Simulation summary

r²SCAN predicts that Ca3La2Ge5 (space group Cmcm) has a rigidity modulus of 39 GPa and a modulus of elasticity of 95 GPa.
r²SCAN predicts that ZnPbO2 (space group P63mc) has a formation energy per atom of -1.40 eV per atom.